Relaxed structures from a DFT study of one impact of a neutral 25 eV Ar atom on hydroxylated monoclinic HfO2(001), with 7.6 bridging OH per nm², after adding 7.6 HF per nm²; incident along the normal, on a line that passes 1.80 Å from H 0.1 Å above the top and 0.96 Å from F 0.9 Å below the top

They can include metastable forms, forms that only their symmetry keeps from distorting, and reference structures, such as a clean host or a free molecule. Many lattices were held, and may come from another functional. Learned potentials proposed many of the starting structures, and made any amorphous part.

A slab (8 F, 24 H, 32 Hf and 72 O atoms), relaxed in r2SCAN with the first 32 atoms held:
136
Lattice="10.179 0 0 0 10.3684 0 0 0 25.8" pbc="T T F"
H 3.292 1.962 2
H 8.381 1.962 2.001
H 3.289 7.146 2
H 8.379 7.145 2
O 3.831 1.323 2.473
O 8.92 1.323 2.473
O 3.829 6.508 2.472
O 8.919 6.507 2.472
H 0.565 0.193 2.641
H 5.654 0.192 2.641
H 0.564 5.377 2.64
H 5.653 5.374 2.643
O 4.339 3.886 2.775
O 9.429 3.885 2.775
O 4.34 9.069 2.774
O 9.429 9.069 2.774
O 1.188 0.791 3.1
O 6.277 0.791 3.099
O 1.187 5.975 3.099
O 6.276 5.973 3.1
Hf 2.993 4.966 3.691
Hf 8.083 4.966 3.691
Hf 2.994 10.15 3.691
Hf 8.083 10.15 3.691
Hf 5.069 2.405 3.925
Hf 10.159 2.406 3.925
Hf 5.069 7.59 3.924
Hf 10.158 7.59 3.924
O 1.733 3.438 4.218
O 6.823 3.437 4.218
O 1.733 8.621 4.218
O 6.823 8.621 4.218
O 3.565 1.234 5.044
O 8.655 1.234 5.044
O 3.562 6.418 5.046
O 8.652 6.418 5.046
O 4.045 3.894 5.306
O 9.135 3.894 5.306
O 4.047 9.077 5.3
O 9.137 9.077 5.3
O 0.777 1.699 5.889
O 5.867 1.699 5.889
O 0.777 6.878 5.894
O 5.866 6.878 5.894
Hf 2.458 2.786 6.212
Hf 7.547 2.786 6.212
Hf 2.46 7.968 6.209
Hf 7.549 7.968 6.209
Hf 4.692 0.208 6.663
Hf 9.782 0.209 6.663
Hf 4.69 5.389 6.672
Hf 9.779 5.389 6.672
O 1.33 4.321 6.923
O 6.42 4.321 6.923
O 1.343 9.523 6.895
O 6.432 9.523 6.895
O 3.094 1.331 7.632
O 8.184 1.331 7.632
O 3.091 6.512 7.638
O 8.181 6.512 7.638
O 3.635 9.017 7.838
O 8.724 9.017 7.838
O 3.629 3.832 7.857
O 8.718 3.832 7.857
O 0.283 0.781 8.602
O 5.373 0.781 8.602
O 0.279 5.955 8.609
O 5.368 5.955 8.609
Hf 2.048 4.934 8.847
Hf 7.138 4.933 8.846
Hf 2.057 10.133 8.819
Hf 7.147 10.133 8.819
Hf 4.272 7.574 9.237
Hf 9.362 7.575 9.237
Hf 4.269 2.393 9.257
Hf 9.358 2.393 9.257
O 0.995 8.485 9.414
O 6.084 8.485 9.414
O 0.985 3.307 9.463
O 6.074 3.307 9.463
O 2.688 1.262 10.259
O 7.777 1.262 10.259
O 2.67 6.455 10.27
O 7.76 6.455 10.27
O 3.236 3.948 10.435
O 8.326 3.948 10.435
O 3.244 9.142 10.399
O 8.333 9.142 10.399
O 4.946 1.859 11.234
O 10.036 1.859 11.234
O 4.928 7.079 11.216
O 10.017 7.079 11.216
Hf 1.645 7.974 11.442
Hf 6.735 7.974 11.442
Hf 1.652 2.77 11.488
Hf 6.742 2.77 11.488
F 0.706 9.83 11.484
F 5.795 9.83 11.484
O 0.663 4.586 11.716
O 5.752 4.586 11.716
Hf 3.877 0.207 11.786
Hf 8.966 0.207 11.785
Hf 3.854 5.427 11.811
Hf 8.943 5.427 11.811
H 1.16 5.182 12.347
H 6.25 5.182 12.347
F 2.397 1.224 12.738
F 7.487 1.224 12.738
O 2.196 6.364 12.735
O 7.286 6.364 12.736
O 3 8.948 12.821
O 8.089 8.948 12.821
O 3.059 3.736 12.897
O 8.149 3.736 12.897
H 4.827 3.198 13.519
H 9.917 3.198 13.518
O 0.647 8.214 13.575
O 5.737 8.214 13.575
F 4.694 0.352 13.678
F 9.784 0.352 13.678
O 0.629 2.803 13.667
O 5.719 2.803 13.667
F 4.494 5.905 13.706
F 9.583 5.906 13.706
H 2.293 6.572 13.678
H 7.382 6.572 13.678
H 0.024 7.454 13.724
H 5.114 7.454 13.724
H 2.682 9.079 13.728
H 7.772 9.079 13.728
H 2.688 3.8 13.792
H 7.777 3.8 13.792
H 0.174 9.06 13.762
H 5.264 9.06 13.762
H 0.417 1.861 13.887
H 5.506 1.861 13.887

A slab after an impact (8 F, 22 H, 32 Hf and 71 O atoms), relaxed in r2SCAN with the first 32 atoms held:
133
Lattice="10.179 0 0 0 10.3684 0 0 0 25.8" pbc="T T F"
H 3.292 1.962 2
H 8.381 1.962 2.001
H 3.289 7.146 2
H 8.379 7.145 2
O 3.831 1.323 2.473
O 8.92 1.323 2.473
O 3.829 6.508 2.472
O 8.919 6.507 2.472
H 0.565 0.193 2.641
H 5.654 0.192 2.641
H 0.564 5.377 2.64
H 5.653 5.374 2.643
O 4.339 3.886 2.775
O 9.429 3.885 2.775
O 4.34 9.069 2.774
O 9.429 9.069 2.774
O 1.188 0.791 3.1
O 6.277 0.791 3.099
O 1.187 5.975 3.099
O 6.276 5.973 3.1
Hf 2.993 4.966 3.691
Hf 8.083 4.966 3.691
Hf 2.994 10.15 3.691
Hf 8.083 10.15 3.691
Hf 5.069 2.405 3.925
Hf 10.159 2.406 3.925
Hf 5.069 7.59 3.924
Hf 10.158 7.59 3.924
O 1.733 3.438 4.218
O 6.823 3.437 4.218
O 1.733 8.621 4.218
O 6.823 8.621 4.218
O 3.58 6.419 5.03
O 3.578 1.229 5.051
O 8.645 1.231 5.067
O 8.667 6.417 5.051
O 4.043 3.889 5.29
O 9.129 3.885 5.331
O 4.041 9.075 5.321
O 9.127 9.079 5.328
O 0.8 1.645 5.848
O 0.811 6.831 5.839
O 5.905 6.845 5.819
O 5.891 1.667 5.88
Hf 2.45 2.788 6.195
Hf 7.552 2.779 6.24
Hf 2.457 7.967 6.213
Hf 7.543 7.97 6.213
Hf 4.707 5.403 6.634
Hf 4.706 0.213 6.69
Hf 9.772 0.228 6.699
Hf 9.79 5.411 6.688
O 6.419 4.299 6.935
O 1.278 4.26 6.961
O 1.273 9.443 6.969
O 6.384 9.446 6.982
O 3.089 1.331 7.638
O 3.129 6.499 7.586
O 8.18 6.531 7.645
O 8.184 1.339 7.706
O 3.631 3.843 7.802
O 3.612 9.019 7.895
O 8.705 9.041 7.931
O 8.706 3.856 7.954
O 0.34 6.109 8.545
O 5.473 6.104 8.49
O 0.375 0.927 8.556
O 5.439 0.88 8.576
Hf 2.082 4.993 8.835
Hf 7.152 5.003 8.829
Hf 2.056 10.123 8.848
Hf 7.131 10.117 8.906
Hf 4.174 2.401 9.229
Hf 4.268 7.523 9.3
Hf 9.328 7.58 9.329
Hf 9.368 2.368 9.355
O 5.921 3.501 9.511
O 0.795 3.572 9.632
O 0.826 8.716 9.635
O 5.969 8.643 9.654
O 2.595 6.577 10.107
O 2.646 1.261 10.275
O 3.162 3.905 10.309
O 7.767 6.427 10.299
O 7.755 1.238 10.411
O 8.288 9.076 10.546
O 3.206 9.159 10.477
O 8.284 3.884 10.606
O 4.934 1.735 11.192
O 10.15 1.749 11.238
O 4.969 6.814 11.168
O 10.162 6.848 11.224
Hf 6.551 2.882 11.331
Hf 1.728 2.921 11.42
Hf 1.725 7.896 11.397
Hf 6.678 7.944 11.587
Hf 3.698 0.269 11.929
Hf 8.975 5.344 11.879
Hf 8.905 0.234 11.96
F 0.307 9.383 12.118
F 5.281 9.407 12.055
O 0.68 4.485 12.257
O 6.05 4.474 12.318
H 1.366 5.173 12.509
Hf 4.451 5.564 12.747
F 2.214 1.409 12.831
O 3.235 3.773 12.814
O 2.419 6.43 12.821
O 7.938 6.78 12.858
O 2.654 9.108 12.944
O 7.556 9.381 12.934
O 6.961 1.719 13.14
H 6.097 1.283 13.473
F 5.578 7.184 13.48
F 8.724 4.422 13.624
F 4.654 0.787 13.71
F 9.341 0.948 13.737
H 3.185 3.434 13.725
H 2.052 6.43 13.739
H 7.539 6.622 13.729
H 2.165 9.326 13.753
H 7.617 1.815 13.867
H 7.165 9.448 13.861
H 10.149 5.215 14.685
F 4.282 5.39 14.714
O 0.614 5.918 14.92
H 5.527 10.093 14.981
O 6.317 9.634 15.331
H 5.934 8.803 15.713
H 4.719 6.752 15.759
H 0.569 6.009 15.883
O 4.891 7.496 16.382
H 5.092 7.069 17.228
